Computed values

According to r²SCAN, Zn₂Pb₂GeO₈ (space group C2/m, no. 12) has a volume of 13.1 Å3/atom.